Computed values

When the polar Pca2₁ phase of HfO2 with 18.8 cat.% Ce (stress-free, one quasi-random Hf26Ce6O64 cell) is calculated with GGA-PBEsol (remark: not checked against measurements), the mean high-frequency relative permittivity is 5.67. We ran RPBE on Al-site Ni at the [1-10] symmetric tilt Σ3 (112) grain boundary in CsCl-type NiAl (one antisite atom per 0.80 nm²) (remark: not checked against measurements) and found that its Rice-Wang Δ(2γ_int) per antisite atom, negative if embrittling, with the antisite atom at its most stable site on either fracture surface is 0.34 eV. When Pca2_1 ZrO2:(Al,Ce) with 6.25% Al and 3.12% Ce on the cation sublattice and 1.56% charge-compensating V_O on the O sublattice (stress-free, one quasi-random Zr29Al2CeO63 cell) is calculated with GGA-PBEsol (remark: not checked against measurements), the bulk modulus (Voigt–Reuss–Hill average) is 195 GPa and the shear modulus (Voigt–Reuss–Hill average) is 88 GPa. We ran binary-encounter-Bethe (BEB) theory on Hartree-Fock orbitals with an ωB97M-V threshold on gaseous W(CO)5(OH2) (name: aquapentacarbonyltungsten) (remark: not checked against measurements; its ionization threshold is unsure; Hartree-Fock's electronic state may differ from DFT's) and found that its total electron-impact ionization cross section at 8 eV is 0.221 Å², its total electron-impact ionization cross section at 10 eV is 1.44 Å², its total electron-impact ionization cross section at 12 eV is 2.61 Å², its total electron-impact ionization cross section at 15 eV is 4.01 Å², its total electron-impact ionization cross section at 20 eV is 6.94 Å² and its total electron-impact ionization cross section at 30 eV is 13.1 Å². When a Ga atom (neighbours O at 1.87, 1.88 and 1.89 Å; H at 1.56 Å; nearest metal Ga at 2.97 Å; 1.56 Å from the defect) at an O vacancy holding two H (charge +1; as two H on metals; the missing O was bonded to 1 In, 1 Ga and 2 Zn; nearest metals Ga at 1.7 Å, Zn at 1.9 Å, Zn at 2.3 Å, In at 2.8 Å and Zn at 3.5 Å) in amorphous In-Ga-Zn oxide (In:Ga:Zn = 1:3:2) is calculated with LAK on r²SCAN geometries (remark: a learned potential made the glass; the isotropic part lacks core polarization; this form is never the stable one in HSE06), the A_iso(⁶⁹Ga) is 77.8 MHz, the principal hyperfine parameter Aii(⁶⁹Ga), smallest by absolute value is 72.8 MHz, the intermediate-magnitude ⁶⁹Ga A-tensor principal component is 74.0 MHz and the ⁶⁹Ga hyperfine coupling Azz (largest-magnitude principal value) is 86.7 MHz. We ran r²SCAN+rVV10//rev-vdW-DF2 on adsorbed MoH2 + adsorbed H → adsorbed MoH + adsorbed H2 on Si-terminated Mo3Si(110) (remark: this method puts whole depositions too far uphill) and found that its reaction energy at infinite separation of the adsorbed species is 0.01 eV. When an isolated pair of neutral Y and In atoms (lowest electronic state found, relative to the separate atoms) is calculated with scalar-relativistic CCSD(T) (remark: not checked against measurements; less sure, as one determinant describes the pair poorly), the potential energy of interaction with the atoms 2.2 Å apart is 2.009 eV, the potential energy of interaction with the atoms 2.4 Å apart is 0.164 eV and the potential energy of interaction with the atoms 2.6 Å apart is -0.736 eV. We ran ωB97M-V/SMD//B3LYP-D4 on the aqueous cleavage of the Si-Ge bond of Si(OH)3-GeH3 (a cluster model of SiGe) by HF (3 further explicit waters, etchant at 1 mol/L, associative path) (remark: this method missed its lab check) and found that its product complex (PC) electronic energy relative to infinitely separated reactants is -151.1 kJ mol⁻¹.